Formula & Case & Method & Remark & n$_{defect}$ for a 10% reduction in κ$_{L}$ at 300 K [per cm³] & n$_{defect}$ for a 50% reduction in κ$_{L}$ at 300 K [per cm³] \\
\hline
zinc-blende carborundum & point defect Co$_\text{C}$, charge state +1, Co relaxed off-center, resembling an interstitial–vacancy pair, free-carrier scattering neglected & PBEsol (partly with r²SCAN force constants) + T-matrix and Boltzmann transport & the same calculation in r2SCAN missed its lab check on dopants that give free carriers; the defect's scattering is probably a little low; may not be converged in the phonon mesh; from a small supercell, whose images affect the defect strongly; rough, as a distortion around the defect is nearly unstable & 1.8e+18 & 2.5e+19 \\